Simulation summary

Crystal & Case & Functional & Remark & Coverage-induced change in adsorption energy from the clean surface (positive if weaker) [eV] \\
\hline
CH$_{3}$CH$_{2}$I adsorbed on (110)-oriented Mo precovered with ethylbenzene at 1.7 × 10¹⁴ molecules/cm² & 1.75 nm² cell, PhEt: ethylbenzene & r2SCAN+rVV10//rev-vdW-DF2 & the same calculation in rev-vdW-DF2 missed its lab check on clean surfaces; the search may have missed a lower arrangement of the layer; the clean surface's cell may differ in width & 0.16 \\
RhH(CO)$_{4}$ on Rh(111) with 10.2 preadsorbed O atoms per nm² & 1.57 nm² cell & rev-vdW-DF2 & this method missed its lab check on clean surfaces; it may split as it lands; a bond is so stretched that an adsorbate may be little more than its pieces; an adsorbed state may be short-lived; the clean surface was searched harder than the layer; the clean surface's cell may differ in width & 2.15 \\
N$_{2}$H$_{4}$ on acac-precovered Ru(10$\bar{1}$5) (1.8 acac/nm²) & 1.69 nm² cell, acac: acetylacetonate & rev-vdW-DF2 & this method missed its lab check on clean surfaces; the clean surface's cell may differ in width & -0.51 \\